First-principles data

Compound & Case & Theory & Remark & Initial-state O 1s core-level binding energy shift relative to the O average in the defect-free film [eV] & Initial-state oxygen 1s core-electron binding energy minus that of the same atom without the defect [eV] \\
\hline
amorphous InGaZnO4 of low density (5.24 g/cm³) & O atom (bonded to 1 In, 1 Ga and 2 Zn; 3.52 Å from the defect) at an O vacancy holding one H (charge +1; as H on metal; the missing O was bonded to 1 In, 1 Ga and 1 Zn; nearest metals In at 2.1 Å, Zn at 2.4 Å, Ga at 3.3 Å, In at 3.5 Å and Zn at 3.7 Å) & r²SCAN & not checked against measurements; a learned potential made the glass; includes a lasting rearrangement of the glass; without the cell's charged background, about 0.2 eV higher per unit of positive charge; with the core hole its sign may differ & -0.04 & 0.14 \\